compound & space group & theory & remark & formation energy from the elements [eV per atom] \\
\hline
RbCsTe & F-43m & DFT (LDA) & - & -1.04 \\
GaAlPN & I-4m2 & DFT (r2SCAN) & - & 0.04 \\
AlZnSbTe & R3m & DFT (r2SCAN) & - & -0.41 \\
Mo$_{2}$CP & P6$_{3}$/mmc & DFT (r2SCAN) & - & -0.21 \\
AlWO$_{4}$ & Cmmm & SCAN & - & -2.69 \\
Ca$_{4}$Sr$_{2}$TeSe$_{5}$ & C2/m & optB86b-vdW & doubtful: it includes the strain energy of another functional's geometry & -2.05 \\
Ti2MoAl2 & C2/m & DFT (r2SCAN) & - & -0.33 \\
AlIrHfMg & F-43m & PET-OMAD-S (machine-learned potential) & - & -0.56 \\
ordered Sn$_{0.5}$Si$_{0.5}$O$_{2}$ & Cmmm & hybrid DFT (HSE06) & doubtful: it includes the strain energy of another functional's geometry & -2.12 \\
Ca4MgAg & P4/mmm & DFT (PBEsol) & - & -0.12 \\
MnSeF & P3m1 & DFT (LDA) & doubtful: it includes the strain energy of another functional's geometry & -1.05 \\
ferric niobate & F222 & DFT (PBEsol) & - & -2.08 \\
Ni$_{3}$CaSr$_{2}$Si$_{6}$ & C2/m & r²SCAN+rVV10 & - & -0.59 \\
elpasolite caesium lithium yttrium chloride & - & DFT (PBEsol) & - & -2.20 \\
CuIrLa & Imma & DFT (PBEsol) & - & -0.45 \\
PbTlTeCl & R3m & rSCAN & - & -0.78 \\